DFT results

La4PS3 [I4/mmm]
functional: r2SCAN
stiffness matrix element C33: 193.1 GPa
stiffness matrix element C44: 29.46 GPa
VRH Poisson's ratio: 0.265
v_L (polycrystal): 5.141 km/s
transverse elastic wave velocity in the polycrystal: 2.909 km/s
elastic-constant Debye temperature T_D: 324.6 K

Pt5Al intermetallic [P-62m, hexagonal]
functional: PBEsol
stiffness matrix element C33: 357.9 GPa
stiffness matrix element C44: 50.23 GPa
VRH Poisson's ratio: 0.392
v_L (polycrystal): 4.258 km/s
transverse elastic wave velocity in the polycrystal: 1.798 km/s
elastic-constant Debye temperature T_D: 246.3 K

HfTi3C2As2 [P3m1]
functional: PBEsol
stiffness matrix element C33: 305.2 GPa
stiffness matrix element C44: 155.2 GPa
VRH Poisson's ratio: 0.303
v_L (polycrystal): 6.155 km/s
transverse elastic wave velocity in the polycrystal: 3.271 km/s
elastic-constant Debye temperature T_D: 456.4 K

Cs2YbBr4 [I4/mmm]
functional: r2SCAN
stiffness matrix element C33: 33.70 GPa
stiffness matrix element C44: 4.04 GPa
VRH Poisson's ratio: 0.302
v_L (polycrystal): 2.535 km/s
transverse elastic wave velocity in the polycrystal: 1.351 km/s
elastic-constant Debye temperature T_D: 130.7 K